Relaxed structures from a DFT study of Sn at the Σ3 (111)[1-10] symmetric tilt grain boundary in bcc W

They can include metastable forms and reference structures, such as a clean host or a free molecule. Learned potentials proposed many of the starting structures, and made any amorphous part.

A bicrystal and its third vector (SnW119), relaxed in r2SCAN:
120
Lattice="8.9633 0 -0.0003 4.4816 7.7624 -0.0002 -0.001 0 28.2265" pbc="T T T"
W 4.482 0.001 0
W 2.244 3.877 0
W 6.719 3.877 0
W 4.482 7.76 0
W 4.482 2.585 1.246
W 8.963 2.585 1.245
W 6.722 6.466 1.245
W 11.204 6.466 1.245
W 2.24 1.291 2.008
W 6.723 1.291 2.008
W 4.482 5.173 2.008
W 8.963 5.172 2.004
W 2.24 3.879 2.906
W 6.723 3.879 2.906
W 4.482 7.76 2.907
W 8.963 7.759 2.906
W 4.482 2.585 3.868
W 8.963 2.586 3.867
W 6.723 6.466 3.867
W 11.203 6.466 3.867
W 2.242 1.292 4.75
W 6.722 1.291 4.75
W 4.482 5.171 4.75
W 8.963 5.172 4.753
W 2.24 3.879 5.666
W 6.723 3.879 5.666
W 4.482 7.76 5.664
W 8.963 7.759 5.666
W 4.482 2.585 6.594
W 8.963 2.584 6.592
W 6.722 6.466 6.592
W 11.205 6.466 6.592
W 2.242 1.291 7.5
W 6.722 1.291 7.5
W 4.482 5.171 7.5
W 8.963 5.172 7.51
W 6.725 3.88 8.426
W 11.202 3.88 8.426
W 4.482 7.76 8.421
W 8.963 7.757 8.426
W 4.482 2.585 9.341
W 8.963 2.581 9.347
W 6.719 6.468 9.347
W 11.207 6.468 9.347
W 2.251 1.297 10.222
W 6.713 1.297 10.222
W 4.482 5.161 10.222
W 8.963 5.172 10.24
W 6.729 3.882 11.185
W 11.198 3.882 11.185
W 4.482 7.759 11.185
W 8.963 7.752 11.185
W 4.482 2.584 12.093
W 8.963 2.588 12.089
W 6.725 6.464 12.088
W 11.201 6.464 12.089
W 2.287 1.317 12.843
W 6.676 1.318 12.843
W 4.482 5.118 12.843
W 8.963 5.172 12.862
W 6.753 3.897 14.113
W 11.172 3.897 14.113
W 8.962 7.723 14.113
Sn 4.481 7.76 14.113
W 2.286 1.319 15.383
W 6.674 1.319 15.383
W 4.48 5.119 15.383
W 8.962 5.173 15.364
W 4.48 2.585 16.133
W 8.962 2.589 16.138
W 6.724 6.465 16.137
W 11.199 6.465 16.138
W 6.727 3.883 17.041
W 11.196 3.883 17.041
W 4.48 7.76 17.041
W 8.962 7.753 17.041
W 2.249 1.297 18.005
W 6.711 1.297 18.005
W 4.48 5.161 18.005
W 8.962 5.173 17.986
W 4.48 2.585 18.886
W 8.962 2.582 18.879
W 6.718 6.468 18.879
W 11.206 6.468 18.879
W 6.723 3.88 19.8
W 11.2 3.88 19.8
W 4.48 7.76 19.805
W 8.961 7.758 19.8
W 2.24 1.292 20.726
W 6.72 1.292 20.726
W 4.48 5.172 20.726
W 8.961 5.173 20.716
W 4.48 2.585 21.632
W 8.961 2.584 21.635
W 6.72 6.467 21.634
W 11.203 6.467 21.635
W 2.238 3.879 22.56
W 6.721 3.879 22.56
W 4.48 7.76 22.562
W 8.961 7.759 22.56
W 2.24 1.292 23.476
W 6.72 1.292 23.476
W 4.48 5.172 23.476
W 8.961 5.173 23.473
W 4.48 2.585 24.359
W 8.961 2.586 24.359
W 6.721 6.466 24.359
W 11.201 6.466 24.359
W 2.238 3.879 25.321
W 6.721 3.879 25.32
W 4.48 7.76 25.319
W 8.961 7.759 25.32
W 2.238 1.291 26.218
W 6.721 1.291 26.218
W 4.48 5.173 26.218
W 8.961 5.172 26.222
W 4.48 2.585 26.98
W 8.961 2.585 26.981
W 6.72 6.466 26.981
W 11.202 6.466 26.981

A bicrystal and its third vector (SnW59), relaxed in r2SCAN:
60
Lattice="4.4816 0 -0.0007 0 7.7624 0.0013 -0.0046 0.0048 28.27" pbc="T T T"
W 0.001 0.004 0
W 2.242 3.879 0.001
W 4.48 2.593 1.247
W 2.239 6.473 1.246
W 2.239 1.298 2.008
W 4.48 5.179 2.005
W 4.48 0.004 2.907
W 2.239 3.887 2.908
W 4.48 2.592 3.868
W 2.239 6.473 3.867
W 2.239 1.299 4.751
W 4.48 5.179 4.753
W 4.48 0.004 5.666
W 2.239 3.886 5.668
W 4.48 2.592 6.593
W 2.239 6.475 6.592
W 2.239 1.299 7.501
W 4.48 5.177 7.508
W 4.48 0.001 8.42
W 2.239 3.888 8.424
W -0.002 2.59 9.345
W 2.239 6.474 9.351
W 2.239 1.309 10.218
W -0.002 5.169 10.236
W 2.239 3.889 11.181
W -0.002 7.756 11.178
W -0.002 2.59 12.097
W 2.239 6.468 12.089
W 2.238 1.355 12.839
W -0.002 5.128 12.863
W 2.237 3.929 14.136
Sn 4.478 7.745 14.136
W 2.236 1.356 15.432
W 4.476 5.128 15.408
W 4.476 2.59 16.174
W 2.235 6.468 16.183
W 2.235 3.889 17.09
W 4.476 7.756 17.095
W 4.476 5.17 18.035
W 2.235 1.309 18.053
W 4.476 2.59 18.926
W 2.235 6.474 18.921
W 2.235 3.888 19.847
W 4.476 7.764 19.85
W 2.235 1.299 20.769
W 4.476 5.177 20.763
W 4.476 2.592 21.677
W 2.235 6.475 21.68
W 4.476 0.004 22.603
W 2.235 3.887 22.603
W 2.235 1.3 23.52
W 4.476 5.18 23.517
W 4.476 2.593 24.403
W 2.235 6.473 24.405
W 4.476 0.004 25.361
W 2.235 3.888 25.363
W 2.235 1.299 26.262
W 4.476 5.18 26.266
W 4.476 2.593 27.024
W 2.235 6.475 27.026

A bicrystal and its third vector (SnW29), relaxed in r2SCAN:
30
Lattice="4.4816 0 -0.0014 2.2408 3.8812 -0.0002 -0.0085 0.0037 28.3734" pbc="T T T"
W 4.48 0 0
W 4.473 2.591 1.248
W 2.233 1.297 2.013
W 4.473 0.003 2.912
W 4.473 2.59 3.873
W 2.232 1.297 4.756
W 4.473 0.003 5.674
W 4.473 2.59 6.594
W 2.232 1.297 7.513
W 4.473 0.003 8.423
W 4.473 2.59 9.354
W 2.232 1.297 10.234
W 4.473 0.003 11.169
W 4.473 2.59 12.095
W 2.232 1.297 12.851
Sn 4.472 0.003 14.186
W 2.231 1.297 15.524
W 4.471 2.59 16.28
W 4.471 0.003 17.203
W 2.23 1.297 18.142
W 4.471 2.591 19.021
W 4.471 0.003 19.95
W 2.23 1.297 20.863
W 4.471 2.591 21.782
W 4.471 0.004 22.699
W 2.23 1.297 23.62
W 4.471 2.591 24.503
W 4.471 0.004 25.461
W 2.23 1.298 26.362
W 4.471 2.591 27.128
